Calculated properties

Sc₃InGa₂N₆ (C2/m); PET-OMAD-S (machine-learned potential); formation energy per atom -1.0 eV/atom
SnSi3C4 (P-43m); LAK; formation energy per atom 0.1 eV/atom
VTaC2 (P-6); PET-OMAD-S (machine-learned potential); formation energy per atom -0.1 eV/atom
MgCd₂Hg₃S₆ (Cm); PBEsol+D3(BJ) (remark: doubtful: it includes the strain energy of another functional's geometry); formation energy per atom -0.6 eV/atom
WMoTe4 (Pmmn); optB88-vdW; formation energy per atom -0.1 eV/atom
Ge2Sb2Se5 (Cm); r2SCAN+rVV10 (remark: doubtful: it includes the strain energy of another functional's geometry); formation energy per atom -0.2 eV/atom
SnGe₂Sb₆S₃Te₉ (Cm); PET-OMat-S (machine-learned potential) (remark: doubtful: it includes the strain energy of another functional's geometry); formation energy per atom -0.1 eV/atom
ordered ZnSe₀.₅S₀.₅ (P2); MACE-MPA-0 (machine-learned potential); formation energy per atom -0.6 eV/atom
L12 Fe₃Ga; PET-OMat-S (machine-learned potential); formation energy per atom -0.1 eV/atom
1H-CaAlSi (P-6m2); GGA-PBEsol (remark: doubtful: it includes the strain energy of another functional's geometry); formation energy per atom -0.4 eV/atom
HfSnS₂Se₂ (Pm); PET-OMat-S+D3(BJ) (machine-learned potential); formation energy per atom -0.9 eV/atom
Zr₃TiGe₄Si₄ (C222); GGA-PBEsol; formation energy per atom -0.6 eV/atom
LaB₂C₂ (P4/mbm); PET-MAD-S 1.6 (machine-learned potential); formation energy per atom -0.6 eV/atom
ScIn₃O₆ (R32); GGA-PBEsol; formation energy per atom -2.1 eV/atom
ordered PtSe₁.₅Te₀.₅ (P3m1); DFT-LDA (remark: doubtful: it includes the strain energy of another functional's geometry); formation energy per atom -0.4 eV/atom
NbV₃O₁₀ (Pm); GGA-PBEsol (remark: doubtful: it relaxed to a cell whose proportions differ from the given one's by over 8%); formation energy per atom -2.4 eV/atom
ordered Sc₀.₅Al₀.₅N (R-3m); SCAN (remark: doubtful: it includes the strain energy of another functional's geometry); formation energy per atom -1.8 eV/atom
Cs₃Rb₃Cl₃IBr₂ (Cmm2); r²SCAN (remark: doubtful: it includes the strain energy of another functional's geometry); formation energy per atom -2.1 eV/atom
NbV₄Si₃ (I4/mcm); GGA-PBEsol; formation energy per atom -0.6 eV/atom
B₄Al₄P₆SbAs (Imm2); r²SCAN; formation energy per atom -0.2 eV/atom
ordered YbSe₀.₂₅S₀.₇₅ (Pm-3m); PET-OMat-S (machine-learned potential); formation energy per atom -1.8 eV/atom
AlIn₂GaTe₃Se (Immm); GGA-PBEsol; formation energy per atom -0.3 eV/atom
Na₈Mg₃InPb₄ (P-6m2); GGA-PBE; formation energy per atom -0.1 eV/atom
RuPdSi₄ (R-3m); revPBE (remark: doubtful: it includes the strain energy of another functional's geometry); formation energy per atom -0.3 eV/atom
SnGe (P-3m1); GGA-PBEsol; formation energy per atom 0.1 eV/atom
AlFeCoNi (I4/mmm); GGA-PBE (remark: doubtful: it includes the strain energy of another functional's geometry); formation energy per atom -0.3 eV/atom
ordered Hf₀.₅Ti₀.₅N (C2/m); DFT-LDA (remark: doubtful: it includes the strain energy of another functional's geometry); formation energy per atom -2.4 eV/atom
CoNiCu (P3m1); PET-OMat-S (machine-learned potential); formation energy per atom 0.1 eV/atom
BaSrAg₄As₄ (I4₁/amd); RPBE+D3 (remark: doubtful: it includes the strain energy of another functional's geometry); formation energy per atom -0.5 eV/atom
HfSiN₂O (Cm); GGA-PBE; formation energy per atom -1.7 eV/atom
GaInO₃ (R-3); r²SCAN (remark: doubtful: it includes the strain energy of another functional's geometry); formation energy per atom -2.0 eV/atom
Ag₃In₂BiO₆ (C2/m); vdW-DF-cx (remark: doubtful: it includes the strain energy of another functional's geometry); formation energy per atom -1.0 eV/atom